DFT results

CH$_3$Cl on the Al-terminated (110) surface of Al$_3$Ti was studied in rev-vdW-DF2, where its d(Cl_ads–Al_surf), shortest equals 2.81 Å, its longest C-H bond length in the adsorbate equals 1.10 Å and its C–Cl bond length in the adsorbate equals 1.81 Å.